First-principles data

When monatomic hydrogen adsorbed on the (111) facet of NiSi terminated by both Ni and Si after uptake of 6.9 chlorine adatoms per square nanometer (1.16 nm² of surface per periodic cell) is calculated with rev-vdW-DF2 (remark: the layer rearranges into a higher form than its reference, and a lower one may exist), the shortest bond from adsorbate H to surface Si is 1.51 Å.